Computed values

Compound	System	Functional	Remark	Result
a-InZnO (In:Zn = 2:1)	O atom (neighbours Zn at 1.98 Å (which has 4 O), In at 2.11 Å (5 O), Zn at 2.14 Å (4 O), In at 2.19 Å (5 O)), defect-free, melt-quenched sample 8, broadened by 1 eV, energy scale aligned to the experimental peak of ZnO	LAK with a full core hole on r²SCAN geometries	not checked against measurements; a learned potential made the glass	maximum cross-section σ_max of the 1st of 4 O K-edge absorption peaks 0.96 Mb; X-ray absorption cross-section σ at the 2nd of 4 O K-edge peaks 0.86 Mb; peak absorption cross section σ_peak at the oxygen K edge (3rd peak out of 4) 0.60 Mb; photoabsorption cross-section σ at O K-edge peak 4 of 4 0.31 Mb
AlOF in amorphous form	ligand transfer F* + Zn(CH3)2 → CH3* + ZnF(CH3), which hands CH3 to a top Al atom (originally bonded to 4 F and 2 O), in-plane supercell area: 1.39 nm2	transition-state theory on HSE06-D3(BJ)//r²SCAN+rVV10	r2SCAN+rVV10 missed its lab check on barriers; a higher saddle may lie on the way; a lower path may exist; one site of one small amorphous model; the barrier may be largely the molecule's release from another site; the products lie above the transition state; the starting site has a lower form	log10 of the pseudo-first-order rate constant in s⁻¹ per free site, from the gas at 1 Torr and 150 °C -5.5; log10 of the pseudo-first-order rate constant in s⁻¹ per free site, from the gas at 1 Torr and 250 °C -4.3; log10 of the pseudo-first-order rate constant in s⁻¹ per free site, from the gas at 1 Torr and 350 °C -3.5; log10 k_ads→TS (s⁻¹) at 150 °C, adsorbed state as reactant -1.4; log10 k_ads→TS (s⁻¹) at 250 °C, adsorbed state as reactant 1.2; log10 k_ads→TS (s⁻¹) at 350 °C, adsorbed state as reactant 2.9